RPBE gives ordered NiGe$_{0.5}$Si$_{0.5}$ (space group P2$_1$/m, #11) ((100) biaxial strain, ε = -1.6%) (remark: doubtful) a strain energy of 3.224 meV atom⁻¹. LDA gives cubic cesium lead fluoride (+0.5% [111] uniaxial strain) a strain energy of 0.076 meV atom⁻¹ and an applied uniaxial stress (σ > 0 for tension) of 0.137 GPa. GFN1-xTB (tight binding) predicts that fluorite-type cobalt disilicide (space group Fm$\bar{3}$m, #225) (+2.4% [111] uniaxial strain) has a strain energy of 3.306 meV atom⁻¹ and an applied uniaxial stress (σ > 0 for tension) of 3.095 GPa. PBE+D3 predicts that wurtzite gallium phosphide ((0001) biaxial strain, ε = -1.5%) has a strain energy of 5.848 meV atom⁻¹ and a mean biaxial stress (tension positive) of -3.051 GPa. RPBE gives ordered Zr$_{0.5}$Hf$_{0.5}$O$_2$ (space group P$\bar{4}$m2, #115) ((001) biaxial strain, ε = -1%) a strain energy of 4.102 meV atom⁻¹ and a mean biaxial stress (tension positive) of -5.304 GPa. PET-OMat-S (machine-learned potential) gives a 2D slab of ReMoS$_3$Se (ε$_{xx}$ = +1.5%, other strain components zero, x ∥ shortest lattice vector) a strain energy of 1.939 meV atom⁻¹ and a uniaxial stress as force per unit width (positive for tension) of 1.357 N/m. GGA-PBEsol predicts that MgPb$_2$S$_2$Se (space group P$\bar{3}$m1, #164) ((0001) biaxial strain, ε = +1%) has a strain energy of 1.187 meV atom⁻¹ and a mean biaxial stress (tension positive) of 0.876 GPa. GGA-PBE predicts that Ta$_3$S$_2$ (space group Aem2, #39) ((100) biaxial strain, ε = +3%) has a strain energy of 21.22 meV atom⁻¹ and a mean biaxial stress (tension positive) of 5.452 GPa. PBE+D3(BJ) predicts that t-selenium ((0001) biaxial strain, ε = -1%) (remark: doubtful: it relaxed to a cell whose proportions differ from the given one's by over 8%) has a strain energy of 0.577 meV atom⁻¹ and a mean biaxial stress (tension positive) of -0.330 GPa. PET-OMat-S+D3(BJ) (machine-learned potential) predicts that ordered AlP$_{0.75}$As$_{0.25}$ (space group P$\bar{4}$m2, #115) ((001) biaxial strain, ε = +0.75%) has a strain energy of 0.874 meV atom⁻¹ and a mean biaxial stress (tension positive) of 0.885 GPa. PET-OMat-S (machine-learned potential) predicts that D022-Ga$_3$Ti ((100) biaxial strain, ε = -0.8%) has a strain energy of 1.002 meV atom⁻¹ and a mean biaxial stress (tension positive) of -1.304 GPa. PET-OMAD-S+D3(BJ) (machine-learned potential) gives a 2D slab of Bi$_3$Sb$_3$SeS$_2$Te$_6$ (in-plane strain: +1.6%, biaxial) a strain energy of 2.769 meV atom⁻¹ and an average in-plane stress σ$_{2D}$ (+ tensile, − compressive) of 0.906 N/m. MACE-MPA-0 (machine-learned potential) predicts that ordered Ba$_{0.5}$Sr$_{0.5}$TiO$_3$ (space group I4mm, #107) ((001) biaxial strain, ε = -2.4%) has a strain energy of 12.22 meV atom⁻¹ and a mean biaxial stress (tension positive) of -5.530 GPa. vdW-DF predicts that Hf$_2$LaKO$_6$ (space group I$\bar{4}$2m, #121) (+1.5% [001] uniaxial strain) has a strain energy of 2.405 meV atom⁻¹ and an applied uniaxial stress (σ > 0 for tension) of 3.538 GPa. PET-OMat-S+D3(BJ) (machine-learned potential) predicts that BiSb$_3$Se$_6$ (space group R3m, #160) (under +2.25% shear between [1$\bar{1}$00] and [0001]) has a strain energy of 1.002 meV atom⁻¹ and a shear stress of 0.565 GPa. MACE-MPA-0 (machine-learned potential) predicts that a sheet of Pt3TeS2Se3 (-1% biaxial strain in its plane) has a strain energy of 2.019 meV atom⁻¹ and an average in-plane stress σ$_{2D}$ (+ tensile, − compressive) of -0.829 N/m. MACE-MPA-0 (machine-learned potential) predicts that Cd$_6$S$_2$Se$_3$Te (space group P31m, #157) (-1.2% [0001] uniaxial strain) has a strain energy of 0.750 meV atom⁻¹ and an applied uniaxial stress (σ > 0 for tension) of -0.667 GPa. GFN1-xTB (tight binding) gives ordered Sn$_{0.2}$Ge$_{0.4}$Si$_{0.4}$ (space group R3m, #160) ((0001) biaxial strain, ε = -1.2%) a strain energy of 2.309 meV atom⁻¹ and a mean biaxial stress (tension positive) of -1.275 GPa. MACE-MPA-0 (machine-learned potential) gives Al$_2$RhRu (space group P4/mmm, #123) (+2% [110] uniaxial strain) a strain energy of 5.268 meV atom⁻¹ and an applied uniaxial stress (σ > 0 for tension) of 6.183 GPa. GGA-PBEsol gives Bi$_2$Pt$_2$ZrSr (space group R3m, #160) ((0001) biaxial strain, ε = +2.25%) a strain energy of 11.06 meV atom⁻¹ and a mean biaxial stress (tension positive) of 3.141 GPa. GFN1-xTB (tight binding) predicts that InAlP2 (space group P-4m2) (+0.8% uniaxial strain along [001]) has a strain energy of 0.245 meV atom⁻¹ and an applied uniaxial stress (σ > 0 for tension) of 0.413 GPa. GGA-PBE gives B27 iron monoboride (+2% equibiaxial strain in (001), other strain components zero) (remark: doubtful) a strain energy of 11.79 meV atom⁻¹. GFN1-xTB (tight binding) predicts that Ge$_2$Si (space group P3m1, #156) (-1.5% [11$\bar{2}$0] uniaxial strain) has a strain energy of 1.774 meV atom⁻¹ and an applied uniaxial stress (σ > 0 for tension) of -1.613 GPa. GGA-PBEsol gives InCuAsCl (space group I2$_1$2$_1$2$_1$, #24) ((100) biaxial strain, ε = +2%) a strain energy of 2.188 meV atom⁻¹ and a mean biaxial stress (tension positive) of 0.812 GPa.